Simulation summary

## the reaction CH2C(O)CHC(CH2)O* + O* → CH2C(O)CHC(CH)O* + OH* on Mo(321)
optB88-vdW//rev-vdW-DF2 results
remark: the same calculation in rev-vdW-DF2 missed its lab check
activation energy Ea (reference: reactants adsorbed separately): 1.33 eV

## the reaction CCHCH2CCCH2CHC* + O* → CCHCH2CCCHCHC* + OH* on Ir(211)
RPBE//rev-vdW-DF2 results
activation energy Ea (reference: reactants adsorbed separately): 1.13 eV